| Compound | Case | Method | Remark | Net spin on the atom (in its Voronoi cell) [electrons] |
|---|---|---|---|---|
| 4H-SiC | Mg–Be complex (MgSi–BeSi), 4H polytype, charge -1, spin 1/2, on the hexagonal site of Si and the hexagonal site of Si, about C1 symmetry, nucleus: Si with 4 C at 1.84 to 1.91 Å, 1.87 Å from the atom with the most spin | DD-PBE0 on HSE06 geometries | may be spin-contaminated | 0.007 |